{"compound": "Sb3Al3N2As4", "space_group": "P3m1", "method": "DFT (PBEsol)", "calculated VBM–CBM gap [eV]": 0.00}
{"compound": "MgHgGe2As4", "space_group": "I-4", "system": "+2.4% [001] uniaxial strain", "method": "r2SCAN meta-GGA", "atomic volume [Å3/atom]": 25.2}
{"compound": "cadmium zinc lead arsenide CdZnPb2As4", "space_group": "I-4", "system": "in the unit cell of MgZnPb2As4", "method": "DFT (PBEsol)", "electronic density of states near the Fermi level (within about 0.2 eV) [states/eV per atom]": 0.083}
{"compound": "SnTeS4", "space_group": "C2/m", "method": "r2SCAN+D3(BJ)", "atomic volume [Å3/atom]": 23.8}